According to HSE06+D3(BJ), a V_S–2F complex near the a-HfO2/monolayer WS2 interface (within 1L WS2, 1.5 Å away from interface no. 1) (remark: one site in one model) has a net magnetic moment (spin only) in charge state -2 of 0.00 μB.

According to rev-vdW-DF2//r²SCAN+rVV10, the etch step (*Si)2(*SiI)SiI → the surface without it + SiI2(g) (SiI2 leaving, with its neighbour's I) on I-terminated Si(100)-(2×1), one I per dimer atom (1.18 nm² surface cell) (remark: r2SCAN+rVV10 missed its lab check on barriers; for the first to leave a perfect terrace; includes the strain of a crowded layer; the product is barely a minimum; the saddle may be that of another motion) has an E_a,rev (from the adsorbed products) of 0.02 eV.

At the r²SCAN+rVV10 level, the band of the C-H stretch of CH3 bonded to N (the 2nd highest in wavenumber of 3 such; one mode per cell) at the reacting site after the step N-H* + Hf(NMe2)4 → N-Hf(NMe2)3* + HNMe2 on NH2/NH-terminated amorphous Si3N4 (4.3 NH2/nm², 4.3 NH/nm²) (cell area 1.2 nm²) (remark: not checked against measurements; one small patch, and a learned potential made the glass; the product may have lower forms) shows a surface-normal component of the infrared intensity per cell of 1.1 km/mol.

According to HSE06 on r²SCAN geometries, a Zn atom (bonded to 5 O; 3.44 Å from the defect) at an O vacancy holding two H (charge 0; as two H on metals; the missing O was bonded to 4 Zn; nearest metals Zn at 1.9 Å, Zn at 1.9 Å, Zn at 1.9 Å, Zn at 2.2 Å and Ga at 3.5 Å) in amorphous In-Ga-Zn-O (In:Ga:Zn = 5:1:6) (remark: such values missed their lab check; a learned potential made the glass) has a ⁶⁷Zn quadrupolar coupling constant C_Q of -6.9 MHz.

At the HSE06 on r²SCAN+rVV10 geometries level, Ti-doped monoclinic Hf0.5Zr0.5O2 (P21/c) with 12.5% of cation sites substituted (lattice-matched to the polar phase's (001) plane under +2% biaxial strain, own minimum-energy orientation, cation disorder from a single Hf14Zr14Ti4O64 SQS) (remark: not checked against measurements) shows an energy referenced to the polar Pca21 film of -84.4 meV per formula unit.

At the HSE06 level, N_O near the a-Al2O3/a-InGaZnO4 interface (distance to interface 2 = 0.4 Å, in a-Al2O3, nearest neighbors 2 × Al, 2 × In) (remark: one site in one model) shows a net magnetic moment (spin only) in charge state +1 of 0.00 μB, a shortest bond length of the N atom, to O, charge state +1 of 1.490 angstrom and an IAO atomic charge of N for the defect in charge state +1 of -0.64 e.

According to HSE06, Si substituting for C near the interface of nitrided SiO2 with 4H-SiC(11-20) (in 4H-SiC, 6.8 Å from interface 2, site coordinated by 4 Si) (remark: one site in one model; one charge is only metastable; this method missed its lab check) has an E_opt(+2 → +1) above E_V of 4H-SiC of 0.21 eV, an ionic relaxation energy in charge state +1 after a vertical transition from charge state +2 of 0.34 eV, an E_opt(+1 → +2) above E_V of 4H-SiC of -0.40 eV, an ionic relaxation energy in charge state +2 after a vertical transition from charge state +1 of 0.28 eV and a ΔQ (+2/+1) of 1.1 amu^½ Å.

At the collision-limit rate theory on PW6B95-D3(BJ)//ωB97X-D3(BJ) level, the gas-phase ligand exchange ScBr3 + Al(C2H5)3 → Sc(C2H5)Br2 + Al(C2H5)2Br (remark: not checked against measurements; no saddle was found, and the real rate may be far lower; the pair may be trapped as a complex) shows a log10 of an upper bound on the high-pressure-limit rate coefficient in cm³ molecule⁻¹ s⁻¹ at 100 °C of -11.3, a log10 of an upper bound on the high-pressure-limit rate coefficient in cm³ molecule⁻¹ s⁻¹ at 200 °C of -10.7, a log10 of an upper bound on the high-pressure-limit rate coefficient in cm³ molecule⁻¹ s⁻¹ at 300 °C of -10.3 and a log10 of an upper bound on the high-pressure-limit rate coefficient in cm³ molecule⁻¹ s⁻¹ at 400 °C of -10.1.

According to PBEsol on HSE06 geometries, the N-N pair (N_O–N_O) in alpha-quartz germanium oxide (charge +1, spin 1/2, about C1 symmetry, nucleus: Ge with 3 O at 1.72 to 1.75 Å and 1 N at 1.96 Å, 3.04 Å from the atom with the most spin) (remark: the isotropic part lacks core polarization) has an isotropic ⁷³Ge hyperfine constant of -0.40 MHz and a ⁷³Ge dipolar hyperfine constant T (A∥ = a_iso + 2T) of -0.75 MHz.

At the RPBE//rev-vdW-DF2 level, the reaction Ru(acac)2(CO)2* + O* → Ru(CH3C(O)CHC(CH2)O)(acac)(CO)2* + OH* on Ru(10-15) (acac: acetylacetonate) (remark: a lower path, on which other bonds change too, may exist; the barrier may be far too high, as the path may not begin at the reactant's lowest pose) shows an E_a relative to separately adsorbed reactants of 2.28 eV.

At the ωB97M-V/SMD//B3LYP-D4 level, Si-Si scission by F⁻(aq) (Si model cluster: SiH2(SiH3)-SiH3) (no added explicit waters, c(etchant) = 1 mol dm⁻³, via an associative pathway) (remark: this method missed its lab check; no saddle was found, so a constrained structure stands in for it; with so few waters the separated reactants lie too high, so the etchant seems too reactive) shows an E_el(TS1, Si-F formation) − E_el(separated reactants) of -28.7 kJ/mol and a TS2 electronic energy referenced to the free reactants (Si-Si bond-breaking step) of 3.9 kJ/mol.

According to PBEsol ΔSCF on r²SCAN+rVV10 geometries, a surface Co atom (bonded to 9 Co, and to P of the adsorbate; 0.1 Å above the adsorbate-free surface's top heavy atom) beside intact adsorbed PH3 on adsorbate-free Co(0001) (adsorption density 1.19 nm⁻²) (remark: its lab check passed, but had no case like this; its calibration, in a metal, may not carry over; at best metastable, as a reacted form is lower; about the mean of a spin-split line) has a binding energy of the Co 2p3/2 photoemission line (zero at the Fermi level, calibrated using one measured line) of 778.30 eV.

According to r²SCAN on HSE06 geometries, the H-Ti pair (H_i–Ti_Hf) in ordered Hf0.5Zr0.5O2 (space group Pc, #7) (polar orthorhombic phase, Hf and Zr in alternate (001) planes, charge 0, spin 1/2, about C1 symmetry, nucleus: Zr with 7 O at 2.04 to 2.26 Å, 3.33 Å from the atom with the most spin) has a Voronoi atomic spin population ρ of 0.006 electrons.

At the optB88-vdW//rev-vdW-DF2 level, dissociation of cyclic CH(SiH)CHCHCHCH* into (Cp)* + SiH* on Si/Ti-terminated Ti5Si3(0001) (remark: the same calculation in rev-vdW-DF2 missed its lab check; the program warned about an electronic state) shows a barrier height from the adsorbed reactant to the transition state of 0.22 eV.

At the r²SCAN + T-matrix and Boltzmann transport level, interstitial H in AlSb (space group F-43m) (charge +1, no free-carrier scattering) (remark: this method missed its lab check on dopants that give free carriers; the defect's scattering is probably a little low; rough, as an atom is too loosely held to be harmonic) shows a critical defect density n_c for a 10% loss of lattice thermal conductivity (LTC) at room temperature of 1.3e+19 per cm³ and a critical defect density n_c for a 50% loss of lattice thermal conductivity (LTC) at room temperature of 1.9e+20 per cm³.

At the HSE06 level, an O atom (bonded to 3 Al at 1.83 to 2.13 Å and 1 In at 2.36 Å; 2.3 Å from the defect's centre; 2.0 Å into the amorphous Al2O3 from the interface) at an O vacancy (charge 0; 1.2 Å into the amorphous Al2O3 from the interface) in a stack of amorphous In3GaZn2O8 capped with amorphous Al2O3 (remark: one small model of the interface) shows an IAO partial charge on O in the ground state of -0.85 e.